DFT results

Crystal	Case	Functional	Remark	Impurity segregation energy at the most favourable site with respect to a substitutional lattice site in bulk WSi2 (negative = exothermic) [eV]
W-site Si at the symmetric tilt grain boundary with (114) boundary plane and [1-10] tilt axis in C11b WSi2	one antisite atom per 0.82 nm²	DFT-r2SCAN	not checked against measurements; the antisite atom relaxes over 1 Å off that site	-3.03